Compound  Space group  System  Theory  Remark  Result
Ta$_{2}$TiCN$_{2}$  Pm  -  TPSS  -  density of states within about 0.4 eV of the Fermi energy 0.407 states/eV per atom
Th$_{2}$P$_{2}$SeS  P4mm  1/1 SL  PBEsol  doubtful: the cells may differ in a second way, such as a distortion that only some of them made, so their differences needn't come from the stated change  density of states within about 0.4 eV of the Fermi energy 0.332 states/eV per atom
Pd$_{2}$CoNiSi$_{4}$  P4mm  1/1 SL  r2SCAN  -  density of states within about 0.4 eV of the Fermi energy 0.270 states/eV per atom
hP12-WB$_{2}$  -  -  PW91  -  density of states within about 0.4 eV of the Fermi energy 0.267 states/eV per atom
CrFeCN  P3m1  4/4 SL  PBE  -  density of states within about 0.4 eV of the Fermi energy 0.792 states/eV per atom; spin polarization ratio near the Fermi energy 2.54 %
LaYGe$_{4}$  P6/mmm  2/2 SL  r2SCAN  -  density of states within about 0.4 eV of the Fermi energy 0.496 states/eV per atom
Ag$_{5}$CuSn$_{2}$  Pmm2  -  PBE  -  density of states within about 0.4 eV of the Fermi energy 0.278 states/eV per atom
ordered W$_{0.5}$Mo$_{0.5}$N  P6$_{3}$/mmc  -  r2SCAN  -  density of states within about 0.4 eV of the Fermi energy 0.344 states/eV per atom